compound & space group & case & method & valence band maximum below the vacuum level [eV] \\
\hline
AuIn$_5$Te$_8$ & C2 & (1 0 0) surface plane, outermost layer 2 Te (out of InTe$_2$), subsurface In (out of InTe$_2$) and Te, from the bulk band edges & r²SCAN+rVV10 & 5.06 \\
Mg$_2$ScTaO$_6$ & R3 & (11$\bar{2}$0) surface plane, outermost layer O, subsurface O and O, from the bulk band edges & DFT-r2SCAN & 7.46 \\
La$_3$Gd$_5$O$_{12}$ & I2$_1$2$_1$2$_1$ & (0 1 1) surface plane, outermost layer GdO$_2$, subsurface O and 2 La, from the bulk band edges & DFT-r2SCAN & 4.59 \\
cubic perovskite CsCdF$_3$ & - & (1 1 0) surface plane, outermost layer half a layer of F, subsurface CsCdF, from the bulk band edges & DFT-HSE06 & 8.75 \\
C$_8$H$_{12}$MgN$_2$O$_8$ & P2$_1$/c & (0 1 0) surface plane, outermost layer O (out of CO), subsurface O, half a layer of H, C (out of CO), 2 C, 2 H, CH$_3$ON, MgO$_2$, CH$_3$ON, 2 H, 2 C, CO, O, 2 H, O, CO and 2 C, from the bulk band edges & DFT-HSE06 & 8.97 \\
K$_4$(H$_6$TeO$_6$)(P$_4$O$_{12}$)·2H$_2$O & C2/c & (1 1 $\bar{1}$) surface plane, outermost layer H (out of HOP), subsurface O (out of KH$_2$O), O (out of TeO$_2$), KH$_2$ (out of KH$_2$O), 2 O (out of HO$_3$), OP (out of HOP), half a layer of H, H, K (out of KHO) and O, from the bulk band edges & DFT-HSE06 & 8.12 \\
Li2Mn(SO4)2 & P21/c & (010) surface, ending in O (out of LiO2) over SO, LiO (out of LiO2) and O, from the bulk band edges & DFT-HSE06 & 8.76 \\
Mg$_2$Sn$_2$AsP$_3$ & C2 & (1 0 0) surface plane, outermost layer half a layer of P, subsurface MgSn, from the bulk band edges & r²SCAN+rVV10 & 5.59 \\